Computed values

Task: estimate the r2SCAN result for CaTaN2 (R-3m, rhombohedral).
Answer: cell volume per atom 12.0 Å3/atom

Q: What does HSE06+D3 give for Cd2AsI (Pbam, orthorhombic)?
A: The computed direct band gap is 1.74 eV, the computed fundamental gap including spin–orbit effects is 1.57 eV, the mass density is 5.83 g cm⁻³ and the energy above the convex hull of competing phases is 15 meV/atom.

Q: What does Boltzmann equation in r2SCAN give for CdIn2SnP4 (I-4) (temperature: 300)?
A: The Tr(κ_L)/3 (r2SCAN, T = 300 K) is 26.3 W/m·K, the minimum principal component of κ_ph(300 K) from the BTE at the r²SCAN level is 25.03 W/m·K, the anisotropy factor κ_lat(max)/κ_lat(min) at room temperature from the BTE with the r2SCAN meta-GGA is 1.08, the average relative linewidth ⟨Γ/ω⟩ at room temperature from the r2SCAN phonon Boltzmann equation is 0.33 % and the ratio of coherence conductivity κ_c to total lattice thermal conductivity κ_L at room temperature (BTE with the r2SCAN functional) is 0.31 %.

Task: estimate the r2SCAN result for calcium nitride (C2/m, monoclinic).
Answer: net magnetization 0.00 Bohr magnetons per atom